Computed values

PET-MAD-S 1.6 (machine-learned potential) run on Mg₃Y₃PdAuCu in P3, point defect Y_Mg⁰, 27 atoms per supercell, pure elements as reference finished: ΔEf = 0.61 eV
r2SCAN meta-GGA run on GaAl3Sb4 in Pmm2, neutral Sb-on-Al antisite (site 2 of 2), 32-atom cell, from the pure elements finished: ΔEf = 2.05 eV
r2SCAN meta-GGA run on LuPdSn in P31m, point defect V_Sn⁰, 27 atoms per supercell, pure elements as reference finished: ΔEf = 2.21 eV
SevenNet-0 (machine-learned potential) run on Pd₃AuBi₂Sb₆ in R-3, point defect V_Bi⁰, 48 atoms per supercell, pure elements as reference finished: ΔEf = 0.66 eV
GGA-PBEsol run on K₅F₄Cl in R-3m, point defect V_K⁰ (site 2 of 3), 40 atoms per supercell, pure elements as reference finished: ΔEf = 4.92 eV
r2SCAN meta-GGA run on MgCd₂Se₂Te in P3m1, point defect Hᵢ⁰, 24 atoms per supercell, pure elements as reference finished: ΔEf = 2.13 eV
SOGGA run on Ca4Mg in Cc, neutral Mg vacancy, 30-atom cell, Ca-rich (remark: doubtful: it includes the strain energy of another functional's geometry) finished: ΔEf = 0.68 eV
PET-MAD-S 1.6 (machine-learned potential) run on La₂Pt₃Zn₄In in P-4m2, point defect Zn_Pt⁰ (8-fold site), 30 atoms per supercell, pure elements as reference finished: ΔEf = 0.99 eV
optB88-vdW run on Ta₂W₃S₉Se in R3m, point defect V_S⁰ (site 7 of 9), 45 atoms per supercell, pure elements as reference (remark: doubtful: it includes the strain energy of another functional's geometry) finished: ΔEf = 3.26 eV
DFT-LDA run on Sc5O2 in P-1, neutral O vacancy, 28-atom cell, Sc-rich (remark: doubtful: it includes the strain energy of another functional's geometry) finished: ΔEf = -0.09 eV
SevenNet-0 (machine-learned potential) run on Sr₂Au₂Al in C2/m, point defect Al_Au⁰ (9-fold site), 30 atoms per supercell, pure elements as reference finished: ΔEf = 1.11 eV
HSE06 hybrid DFT run on HfZr3P4 in P3m1, neutral P vacancy (site 2 of 4), 32-atom cell, from the pure elements (remark: doubtful: it includes the strain energy of another functional's geometry) finished: ΔEf = 3.98 eV
MACE-MPA-0 (machine-learned potential) run on PtPd₁₄Cu in Amm2, point defect Pt_Pd⁰ (site 1 of 7), 48 atoms per supercell, pure elements as reference finished: ΔEf = -0.11 eV
PBEsol+D3(BJ) run on Al5Sb3Te3 in Pmm2, neutral Te-on-Sb antisite (site 2 of 2), 44-atom cell, from the pure elements (remark: doubtful: it includes the strain energy of another functional's geometry) finished: ΔEf = 0.48 eV
r2SCAN meta-GGA run on La₂Ir₄AlSn₃ in P-4m2, point defect Hᵢ⁰, 30 atoms per supercell, pure elements as reference finished: ΔEf = -0.31 eV
optPBE-vdW run on Bi2Se3 in P21/m, neutral Bi vacancy (site 1 of 2), 40-atom cell, Se-rich (remark: doubtful: it includes the strain energy of another functional's geometry) finished: ΔEf = 1.50 eV
PET-MAD-S 1.6 (machine-learned potential) run on Nb₂CN in P-6m2, point defect N_C⁰, 32 atoms per supercell, pure elements as reference finished: ΔEf = -1.36 eV
GGA-PBEsol run on NbPdCu4 in F-43m, neutral B interstitial, 24-atom cell, from the pure elements finished: ΔEf = 1.46 eV
r2SCAN meta-GGA run on MgTi₂Pd₄Zn in R-3m, point defect V_Mg⁰, 32 atoms per supercell, pure elements as reference finished: ΔEf = 2.03 eV
r2SCAN+rVV10 run on SrNi₆P₂ in P4/mmm, point defect V_P⁰, 36 atoms per supercell, pure elements as reference (remark: doubtful: it includes the strain energy of another functional's geometry) finished: ΔEf = 2.96 eV
PET-OMat-S (machine-learned potential) run on Ti₄AgIn₃ in I4/mmm, point defect V_In⁰ (next to 4 In and 8 Ti), 32 atoms per supercell, pure elements as reference finished: ΔEf = 1.89 eV
rVV10 run on CoCNO2H5Cl2 in C2/c, neutral N vacancy, 48-atom cell, from the pure elements finished: ΔEf = 3.30 eV
r2SCAN meta-GGA run on BaPtAl₂ in R3m, point defect V_Ba⁰, 32 atoms per supercell, pure elements as reference finished: ΔEf = 1.88 eV
PET-OMat-S (machine-learned potential) run on TaNi in P4/mmm, point defect V_Ta⁰, 32-atom supercell, Ni-rich conditions finished: ΔEf = 1.48 eV